First-principles data

compound	functional	remark	result
the reaction CH3Br* → CH3* + Br* on Mo(110)	harmonic transition-state theory on r2SCAN+rVV10//rev-vdW-DF2	the same calculation in rev-vdW-DF2 missed its lab check on barriers	log10 of the forward rate constant in s⁻¹ (200 °C) 9.4; log10 of the forward rate constant in s⁻¹ (300 °C) 10.0; log10 of the forward rate constant in s⁻¹ (400 °C) 10.5; log10 of the backward rate constant in s⁻¹ (300 °C, per site at unit coverages) -12.8; log10 of the reaction probability per collision from the gas (300 °C) 0.0
reaction Ru(C2H5)Cp(CO)2* + O* → Ru(C2H4)Cp(CO)2* + OH* on Ru(0001)	harmonic transition-state theory on r2SCAN+rVV10//rev-vdW-DF2	the same calculation in rev-vdW-DF2 missed its lab check on barriers	log10 of the forward rate constant in s⁻¹ (200 °C, per site at unit coverages) -3.9; log10 of the forward rate constant in s⁻¹ (300 °C, per site at unit coverages) -1.0; log10 of the forward rate constant in s⁻¹ (400 °C, per site at unit coverages) 1.0; log10 of the backward rate constant in s⁻¹ (300 °C, per site at unit coverages) -9.7